## W-Co compound WCo2 in Immm, orthorhombic
PET-OMat-S (machine-learned potential) results
remark: without LO-TO splitting
highest-frequency Γ mode without LO–TO splitting: 230 cm⁻¹